First-principles data

amorphous SiOₓ with x = 1.5 (modelled as Si44O66), reaction Si-Si + HF → Si-F + H-Si of one molecule with one Si-Si bond, lowest found in a search over such bonds | rev-vdW-DF2 on r²SCAN+rVV10 geometries (remark: the same calculation in r2SCAN+rVV10 missed its lab check on reaction energies; the glass is a bond-switching model) | reaction energy (from the free gas and the empty glass, negative if favourable) -1.65 eV
Mo(110) with its terrace covered by 3.6 F per nm², etch step *MoOF3 + *F → MoOF4(g) (the Mo is an adatom, and takes F from the terrace), surface unit cell of 1.12 nm² | rev-vdW-DF2//r²SCAN+rVV10 (remark: not checked against measurements; other bonds change too) | reaction energy (to the separated products) 4.12 eV | reaction energy (to the adsorbed products, before desorption) 0.24 eV | desorption energy of the gaseous product 3.88 eV | desorption energy of the gaseous product (from its lowest adsorbed form found) 3.67 eV
bare (0001) surface of α-Al2O3, etch step HF(g) → F (on 1 Al) + H (on 1 O) (HF splitting its H-F bond, starting over Al and O), surface unit cell of 1.37 nm² | rev-vdW-DF2//r²SCAN+rVV10 (remark: not checked against measurements) | reaction energy (from the separated reactants to the product) -2.29 eV
dissociation of adsorbed RuHCl3 into adsorbed RuCl3 and H on Ru(0001) | RPBE//rev-vdW-DF2 (remark: this method puts whole depositions too far uphill) | reaction energy (each species adsorbed separately) 0.16 eV